Simulation summary

Na diffusing by the vacancy mechanism in Ta₂C [No. 164] (on Ta's site, paired with a vacancy of Ta) was studied in r²SCAN, where its magnetic moment of Na (at the transition state) equals 0 μB, its relaxation volume (at the transition state) equals -0.1 Å³, its shortest Na-C distance (at the transition state) equals 2.33 Å and its shortest Na-Ta distance (at the transition state) equals 2.83 Å.